## clean Mo(110) surface, reaction MoCp2H2 → C10H11Mo* + H* (by C-H scission; MoCp2H2 = bis(cyclopentadienyl)dihydridomolybdenum), 1.12 nm² cell
rev-vdW-DF2//r2SCAN+rVV10 results
remark: not checked against measurements
E(adsorbed products) − E(separated reactants): -3.37 eV

## rock-salt HfN (Fm-3m)
r2SCAN results
remark: not checked against measurements
squared Drude plasma energy: 87.1 eV²

## clean W(110) surface, surface W atom (bonded to H and 10 W, and to 2 C of the adsorbate; 0.1 Å above the adsorbate-free surface's top heavy atom) beside reacted GaEt3 (split into C4H10Ga (on W) and C2H5 (on W)), coverage 0.88 per nm²
PBEsol ΔSCF on r2SCAN+rVV10 geometries results
remark: its lab check passed, but had no case like this; other products may be lower
E$_{B}$(W 4f7/2) (E$_{F}$ = 0, calibrated to one experimental line): 31.41 eV
W 4f7/2 binding energy shift relative to the substrate peak: 0.02 eV

## amorphous In-Zn-O with In:Zn = 1:1, O atom (neighbours Zn at 1.96 Å (which has 4 O), In at 2.08 Å (6 O), In at 2.17 Å (5 O), Zn at 2.31 Å (5 O); 2.68 Å from the defect) at an O vacancy (charge 0; the missing O was bonded to 2 In and 1 Zn; nearest metals In at 1.7 Å, Zn at 1.7 Å, In at 1.8 Å, Zn at 3.4 Å and Zn at 3.5 Å), 1 eV broadening, energy scale calibrated to ZnO's measured peak
LAK with a full core hole on r2SCAN geometries results
remark: not checked against measurements; a learned potential made the glass
oxygen K-edge photoabsorption cross section at peak 1 of 4: 0.83 Mb
σ$_{abs}$ at O K-edge peak 2 of 4: 0.68 Mb
oxygen K-edge X-ray absorption cross section at peak 3 of 4: 0.72 Mb
O K-edge XAS intensity at the top of peak 4 of 4 (as a cross section): 0.44 Mb

## amorphous SiO2 with 4.1 OH per nm², Mo(CO)6 adsorbed on a full inhibitor layer of trimethoxy(phenyl)silane (bound by SiPh(OMe)3 + H* → SiC8H11O2* + CH4O; 2.1 per nm²), 1.45 nm² cell
ωB97M-V//r2SCAN+rVV10 results
remark: not checked against measurements; one patch of a glass that a learned potential made; the slab has a lower form
molecular ΔE$_{ads}$ (negative for binding): -0.66 eV

## gaseous TaCl5(NCMe), name: (acetonitrile)pentachlorotantalum
r2SCAN-D4//ωB97X-D3(BJ) results
remark: not checked against measurements
VIE: 9.53 eV
IP_ad: 9.18 eV
EA (vertical): 1.65 eV
electron affinity (adiabatic): 1.98 eV
vertical electron detachment energy of the anion: 2.22 eV

## SrCp2 adsorbed on hydroxylated α-Al2O3(0001), with 15.3 bridging OH per nm², coverage 0.73 per nm², intact
RPBE-D3//r2SCAN+rVV10 results
remark: not checked against measurements
binding energy to the surface (negative if bound): -1.72 eV

## amorphous In-Zn-O with In:Zn = 1:3, Zn atom (neighbours O at 2.01, 2.13, 2.15, 2.26 and 2.34 Å; H at 1.71 Å; nearest metal Zn at 2.82 Å; 1.71 Å from the defect) at interstitial H (charge -1; as H on metal; nearest metals Zn at 1.7 Å, Zn at 1.7 Å, In at 2.6 Å, Zn at 2.8 Å and Zn at 3.0 Å)
LAK on r2SCAN geometries results
remark: such values missed their lab check; a learned potential made the glass; usually not the lowest form at this charge; includes a lasting rearrangement of the glass
⁶⁷Zn quadrupolar coupling constant C_Q: 14.8 MHz
quadrupolar asymmetry: 0.51